Computed values

RbLiHgTe2 (I-4m2) was studied in r²SCAN (remark: doubtful), where its ε(0) equals 14.3. Within GGA-PBEsol, titanium(IV) oxide (P63/mmc) (at p = 8 GPa) is found to have an ε(0) of 6.0. In the lab, TiO2 (rutile, P42/mnm) at ambient pressure shows a static permittivity of 100 (static). ScBiSe3 (P21/m) was studied in GGA-PBEsol (remark: doubtful), where its ε(0) equals 31.7. Within GGA-PBEsol, InBN2 (P3m1) (at the lattice parameters of GaBN2) is found to have an ε(0) of 13.9. NaC9H7O7 (P-1) (uniaxially strained by -0.5% along [001]) was studied in r2SCAN+D3(BJ), where its ε(0) equals 4.4. Within GGA-PBEsol, SnGeO3 (Cmcm) (remark: doubtful) is found to have an ε(0) of 23.8. LiZrRhGe (F-43m) was studied in LDA, where its ε(0) equals 27.9. Mg3Be3Se5Te (P3m1) was studied in GGA-PBEsol, where its ε(0) equals 8.2. CsMg3CdSb3 (Pmm2) was studied in GGA-PBEsol (remark: doubtful), where its ε(0) equals 17.2. Within GGA-PBEsol, BaMgS2 (Pmmn) is found to have an ε(0) of 14.1. Within LDA, RbCN (Pmmn) is found to have an ε(0) of 4.4. Within GGA-PBEsol, lithium metaplumbate (Cmc21) (remark: doubtful) is found to have an ε(0) of 10.5. Within GGA-PBEsol, AgVF6 (R-3) (remark: doubtful) is found to have an ε(0) of 9.1. Within GGA-PBEsol, common salt is found to have an ε(0) of 6.0. As measured, it has a static permittivity of 6.12 (298 K, at 10 kHz). Ga4P3As (R3m) was studied in r²SCAN, where its ε(0) equals 11.8. Na2ZrTeO6 (R-3) was studied in GGA-PBEsol, where its ε(0) equals 26.2. Within GGA-PBEsol, Mg2HgS2Te (Cm) (remark: doubtful) is found to have an ε(0) of 10.7. Within GGA-PBEsol, 6H-Ba4Ta2O9 (P63/m) (+2.4% [1-100] uniaxial strain, lateral dimensions fixed) is found to have an ε(0) of 19.5. Within GGA-PBEsol, Au2Mo2O7 (P-1) (remark: doubtful) is found to have an ε(0) of 11.3. Within GGA-PBEsol, BaLiSeF (P4/nmm) is found to have an ε(0) of 11.1. HfSiC2 (P63mc) was studied in GGA-PBEsol (remark: doubtful), where its ε(0) equals 16.8. Ag2CdBr2I2 (P1) was studied in GGA-PBEsol, where its ε(0) equals 7.1. Within GGA-PBEsol, MgAl2GeO6 (R-3) is found to have an ε(0) of 8.9. Within GGA-PBEsol, Ag3NbSeTe3 (R3m) is found to have an ε(0) of 8.1.